Simulation summary

| Crystal | Space group | System | Method | Remark | Net spin on the atom (in its Voronoi cell) [electrons] |
|---|---|---|---|---|---|
| monoclinic hafnium oxide | P21/c | complex formed by Hf-site Y and Hf-site Sc, charge -1, spin 1/2, about C1 symmetry, nucleus: Sc with 7 O at 2.06 to 2.26 Å, part of the defect, 2.15 Å from the atom with the most spin | PBEsol on HSE06 geometries | this charge is never the stable one | -0.010 |
| 3C-silicon carbide | F-43m | complex formed by a H interstitial defect and C-site B, 3C polytype, charge +1, spin 1/2, about C2v symmetry, nucleus: Si with 1 H at 1.72 Å, 3 C at 1.84 to 1.89 Å and 1 B at 2.03 Å, 2.03 Å from the atom with the most spin, mean of 2 alike | r2SCAN on HSE06 geometries | probably depends on the cell's size | 0.001 |